First-principles data

Calculations on the neutral arsenic self-interstitial in Sc2AsTe (#194) (calculated in a cell of 32 atoms) with r2SCAN meta-GGA yield a displacement d_max of the most displaced host atom of 0.392 Å.

Calculations on a (100) slab of Fe5Co3 (#139) (film 4.0 angstroms in thickness) with WC (remark: doubtful) yield a DOS spin polarization near EF of -56.06 %.